Computed values

A Ga atom (neighbours O at 1.79, 1.82 and 1.84 Å; H at 1.73 Å; nearest metal Zn at 3.15 Å; 1.73 Å from the defect) at an O vacancy holding one H (charge 0; as H on metal; the missing O was bonded to 2 In and 1 Ga; nearest metals In at 1.7 Å, Ga at 2.0 Å, In at 2.2 Å, Zn at 3.8 Å and In at 3.9 Å) in a-In–Ga–Zn–O with cation ratio In:Ga:Zn = 2:1:1 was studied in LAK on r2SCAN geometries (remark: not checked against measurements; a learned potential made the glass; it may ionize in a larger cell; the isotropic part lacks core polarization; this form is never the stable one in HSE06), where its Fermi contact term of the ⁶⁹Ga nucleus equals 150 MHz, its ⁶⁹Ga principal hyperfine coupling (smallest in magnitude) equals 131 MHz, its intermediate-magnitude principal value of the ⁶⁹Ga hyperfine tensor equals 131 MHz and its ⁶⁹Ga HFC tensor principal value of greatest magnitude equals 188 MHz.

Within DFT-r2SCAN, Pb at the Σ3 (111)[1-10] symmetric tilt grain boundary in fcc Cu (one solute atom per 0.66 nm²) (remark: not checked against measurements) is found to have an E_seg^FS (substitutional site in bulk Cu → most stable site on either fracture surface, negative = bound) of -2.38 eV.

Interstitial Ar in In4AsP3 (space group P-43m) (an ordered alloy, in the growth that favours it most, with chemical potentials relative to the elements of 0 eV for Ar) was studied in r2SCAN+rVV10 with HSE06 band edges (remark: a lower state may be missing; not checked against measurements), where its E_form at the VBM (q = +2) equals 3.00 eV, its E_form at the VBM (q = +1) equals 3.66 eV, its E_form at the VBM (q = 0) equals 3.49 eV and its midgap formation energy equals 3.49 eV.

a subsurface F interstitial at the Ir(211) stepped surface (F: 1.4 at./nm², strongest-binding site ≤ 2.15 Å deep) was studied in r2SCAN+rVV10 on rescaled rev-vdW-DF2 geometries (remark: the same calculation in rev-vdW-DF2 missed its lab check on pure metals; a host atom moved far off its site; metastable, as a structure with a displaced host atom lies lower), where its E_abs of F (gas ref. HF − 0.5 H2, exothermic negative) equals 4.62 eV and its ΔE relative to on-surface F equals 5.21 eV.

an Au atom inserted into amorphous W64B20N16 (seeded in the largest open-volume sites and relaxed, site-averaged) was studied in RPBE on r2SCAN geometries (remark: not checked against measurements; a learned potential made the glass; the glass settled further at some sites), where its E_sol (ref. bulk Au) equals 1.39 eV.

Within PBEsol on HSE06 geometries, substitutional Co on the Si site (Co_{Si}) in zinc-blende SiGe (space group F-43m, no. 216) (an ordered alloy, charge -2, spin 3/2, about Td symmetry, nucleus: Ge with 4 Si at 2.39 to 2.41 Å, 6.05 Å from the atom with the most spin, mean of 12 alike) is found to have a net unpaired spin inside the atomic Voronoi polyhedron of 0.017 electrons.

Within RPBE//rev-vdW-DF2, the splitting of surface-bound SiH3N(CH3)2 into surface-bound SiH2N(CH3)2 and H on the Ni/Si-terminated (111) face of NiSi already carrying 6.9 adsorbed chlorine atoms per square nanometer (surface cell area 1.16 nm²) (remark: the surface itself rearranges; the layer rearranges into a higher form than its reference, and a lower one may exist; the reactant is unbound in this method, so this means little) is found to have an activation energy from the adsorbed reactant of 1.32 eV.

N trapped at a vacancy of C in Ti2AlC (space group P63/mmc) (N next to 6 Ti) was studied in r2SCAN+rVV10 on rescaled r2SCAN geometries (remark: not checked against measurements), where its interstitial N–vacancy binding energy without zero-point correction (positive = attractive) equals 4.06 eV and its N–vacancy binding energy (relative to interstitial N, positive for attraction, with r2SCAN ZPE correction) equals 4.05 eV.